We ran ensemble Monte Carlo (on r2SCAN's valleys corrected by HSE06) on AgMg2InTe4 (I-42m) and found that its drift velocity of electrons in an electric field of 20 kV/cm is 1.108 10⁷ cm/s.
We ran ensemble Monte Carlo (on r2SCAN's valleys corrected by HSE06, with an input set by hand) on β-platinic oxide (Pnnm) (bands: hse06, direction: fastest, kelvin: 300, field: 20, length: 50, deformation: 0.5) (remark: with an input chosen by hand) and found that its drift velocity of electrons in an electric field of 20 kV/cm is 0.286 10⁷ cm/s, its average electron energy at 20 kV/cm is 0.046 eV, its average electron velocity over the first 50 nm at 20 kV/cm is 0.25 10⁷ cm/s and its Monte Carlo electron mobility along the field is 190 cm²/(V s).